DFT results

With MACE-MPA-0 (machine-learned potential), we obtain for Ge4S7O (Cm) (remark: doubtful: it includes the strain energy of another functional's geometry) an enthalpy of mixing ΔH_mix from the P63mc end members GeS2 and GeO2 of 64.56 meV per atom.